Simulation summary

near-interfacial indium vacancy in the Al<sub>2</sub>O<sub>3</sub>/In<sub>0.5</sub>Ga<sub>0.5</sub>As(110) system, 7.0 Å into the In0.5Ga0.5As from interface 2, the lower (110) face of In0.5Ga0.5As against Al2O3, at a site bonded to 4 As | r²SCAN (remark: one site in one model; a metastable level in HSE06; the same calculation in HSE06 missed its lab check) | energy of the 0/-1 transition level relative to the valence-band edge of In<sub>0.5</sub>Ga<sub>0.5</sub>As: 0.05 eV | energy of the -1/-2 transition level relative to the valence-band edge of In<sub>0.5</sub>Ga<sub>0.5</sub>As: 0.11 eV
missing indium atom near the interface of In<sub>0.5</sub>Ga<sub>0.5</sub>As coherently grown on InP(001), 0.8 Å into the InP from interface 1, at a site bonded to 2 As + 2 P | TASK (remark: one site in one model; a metastable level in HSE06; the defect moves or rebonds away from this site; a broken-symmetry spin state; the same calculation in HSE06 missed its lab check) | energy of the 0/-1 transition level relative to the valence-band edge of In<sub>0.5</sub>Ga<sub>0.5</sub>As: 0.23 eV